First-principles data

We ran r2SCAN on InZnAu2 (P2_1/m, No. 11) and found that its occupation n_5d per Au atom is 9.7, its occupied Au 5d band center relative to the Fermi level is -4.94 eV, its occupation n_3d per Zn atom is 10, its occupied Zn 3d band center relative to the Fermi level is -7.77 eV, its occupation n_5s per In atom is 1.4 and its occupied In 5s band center relative to the Fermi level is -5.29 eV.

When RbNdP4O12 (rubidium neodymium tetraphosphate) (C2/c, No. 15) is calculated with r2SCAN, the mean Bader basin volume V_Bader of Rb is 26.9 Å³, the mean Bader basin volume V_Bader of Nd is 15.9 Å³, the mean Bader basin volume V_Bader of P is 2.9 Å³ and the mean Bader basin volume V_Bader of O is 16.4 Å³.

When Sc4Mg2Zr (Cmmm) is calculated with r2SCAN, the optical dielectric constant (real part, 633 nm) is -10 and the absorptive part ε2 of the complex permittivity for 633 nm light is 15.

We ran r2SCAN+rVV10 on Ir2Sr3Sb4 (C2/m, No. 12) and found that its DOS at EF with SOC is 0.40 per eV per atom.